Computed values

Sn11Si [C2] | DFT-r2SCAN (remark: doubtful: two programs disagree under PBEsol) | mixing enthalpy (reference states: Si and Sn, both in space group P43212) 34.61 meV/atom